Calculated properties

Within r²SCAN, TaNbMn2 in P4/mmm (remark: without LO-TO splitting) is found to have a top zone-centre optical mode of 300 cm-1.